First-principles data

tetragonal intermetallic MnZn2 (space group I4_1/amd, no. 141) by r2SCAN → logarithmic volume derivative of the magnetic moment 0.85, modulus of hydrostatic compression 88.4 GPa
monoclinic VSb3(PO4)4 (space group Pm, no. 6) by r2SCAN+U → logarithmic volume derivative of the magnetic moment 0.12, modulus of hydrostatic compression 37.0 GPa
orthorhombic iron niobium telluride (FeNb4Te4) (space group Pbam, no. 55) by r2SCAN+rVV10 → logarithmic volume derivative of the magnetic moment 0.29, modulus of hydrostatic compression 21.5 GPa
trigonal barium nickel carbide (Ba2NiC2) (space group P-3m1, no. 164) by r2SCAN → logarithmic volume derivative of the magnetic moment 0.75, modulus of hydrostatic compression 49.0 GPa
Mn3Co4Al (space group I4/mmm) by r2SCAN → logarithmic volume derivative of the magnetic moment 0.35, modulus of hydrostatic compression 201 GPa
filled skutterudite YbFe4P12 by r2SCAN → logarithmic volume derivative of the magnetic moment 3.55, modulus of hydrostatic compression 158 GPa [experimental value: bulk modulus 167 GPa (filled skutterudite, high-pressure X-ray diffraction)]
Fe3Ni7 (space group C2/m) by r2SCAN → logarithmic volume derivative of the magnetic moment 0.50, modulus of hydrostatic compression 205 GPa
Ta2FeNi9 (space group P4/mmm) by r2SCAN → logarithmic volume derivative of the magnetic moment 0.56, modulus of hydrostatic compression 228 GPa
rhombohedral titanium niobium sulfide (Ti4NbS8) (space group R-3m, no. 166) by r2SCAN → logarithmic volume derivative of the magnetic moment 4.14, modulus of hydrostatic compression 85.2 GPa
rhombohedral silver copper fluoride (Ag3CuF6) (space group R-3, no. 148) by r2SCAN → logarithmic volume derivative of the magnetic moment 0.32, modulus of hydrostatic compression 50.4 GPa
Ag2CuRhO4 (space group P2/m) by r2SCAN → logarithmic volume derivative of the magnetic moment 0.02, modulus of hydrostatic compression 149 GPa
monoclinic calcium chromium nitride (Ca2Cr2N3) (space group C2/m, no. 12) by r2SCAN → logarithmic volume derivative of the magnetic moment 1.23, modulus of hydrostatic compression 115 GPa